DFT results

compound  space group  system  theory  remark  result
TaSi5C4Ge2  P3m1, #156  -  GFN1-xTB (tight binding)  -  density of states within about 0.4 eV of the Fermi level 0.357 states/eV per atom
WMoV2O8  Cmmm  -  LDA  doubtful  density of states within about 0.4 eV of the Fermi level 0.554 states/eV per atom
Fe2W  P63/mmc  +2.4% shear strain between [0001] and [1-100]  GGA-PBEsol  doubtful  density of states within about 0.4 eV of the Fermi level 1.168 states/eV per atom; spin polarisation near the Fermi level 6.51 %; largest spin moment on one atom 1.027 μB; energy relative to the unstrained cell 2.798 meV/atom; shear stress 3.142 GPa
Ga6As  R-3m, #166  -  PW91  -  density of states within about 0.4 eV of the Fermi level 0.307 states/eV per atom
Sr2HfRuO6  P4/mcc, #124  -  LDA  -  density of states within about 0.4 eV of the Fermi level 0.425 states/eV per atom; energy relative to the I4/m order 15.85 meV/atom
TaCo3  R-3m, #166  pressure: 15 GPa  GGA-PBE  -  density of states within about 0.4 eV of the Fermi level 0.955 states/eV per atom
Mg17La2  P6_3/mmc, #194  -3% biaxial strain parallel to (11-20), zero out-of-plane strain  GGA-PBE  -  density of states within about 0.4 eV of the Fermi level 0.445 states/eV per atom; energy relative to the unstrained cell 14.29 meV/atom; mean in-plane stress, positive in tension -3.290 GPa
SnZnS2  P4/mmm, #123  -  RPBE  -  density of states within about 0.4 eV of the Fermi level 0.305 states/eV per atom